| compound | space group | theory | optical dielectric constant calculated with r2SCAN |
|---|---|---|---|
| Sn5PbN8 | F-43m | r2SCAN | 8.40 |
| HgZn(AsO4)(OH) | Pnma | r2SCAN | 3.87 |
| HfPbO3 | R3c | r2SCAN | 5.42 |
| CdHgSiSe4 | I-4 | r2SCAN | 7.49 |
| SrLiP | P6_3/mmc | r2SCAN | 6.97 |
| RbAuI4O12 | C2 | r2SCAN | 3.93 |
| Na5(CN2)2(N3) | I4/mmm | r2SCAN | 2.71 |
| HfGeO4 | I4_1/a | r2SCAN | 4.34 |
| ThLa2O4Te | P4/mmm | r2SCAN | 5.72 |
| BiMgK | P4/nmm | r2SCAN | 8.03 |
| Al3CsO5 | C2/c | r2SCAN | 2.50 |
| Hg2CN2Cl2 | P2_1/c | r2SCAN | 4.17 |
| NaGaGeSe4 | I-4 | r2SCAN | 5.49 |
| BiNaCs2Br6 | I4/m | r2SCAN | 3.36 |
| ZrSnB2O6 | R-3 | r2SCAN | 4.25 |
| Zn2CdPBr3 | Pm | r2SCAN | 4.61 |
| ScTe2O5Cl | P-1 | r2SCAN | 4.15 |
| NbNaO2 | P6_3/mmc | r2SCAN | 7.70 |
| CdAs2O6 | P-31m | r2SCAN | 3.77 |
| CuBC4N4 | P-43m | r2SCAN | 3.12 |
| TiPN3 | Amm2 | r2SCAN | 6.73 |
| CsCu2Br3 | Cmcm | r2SCAN | 3.67 |
| MoHf2Li10N8 | P2_1/m | r2SCAN | 5.50 |
| In2Ca3N4 | C2/c | r2SCAN | 6.47 |
| RbF2 | C2/m | r2SCAN | 2.72 |
| Tl2GeCl4 | Aea2 | r2SCAN | 4.12 |
| baddeleyite-type NbON | P21/c | r2SCAN | 9.51 |
| PtP2H2 | Pbca | r2SCAN | 9.56 |
| MgCdSn2O6 | R3 | r2SCAN | 4.10 |
| TaLiSi2O7 | P2_1 | r2SCAN | 2.97 |
| Sn2NaBr5 | C2/c | r2SCAN | 4.83 |
| ordered NaI0.5Br0.5 | R-3m | r2SCAN | 3.00 |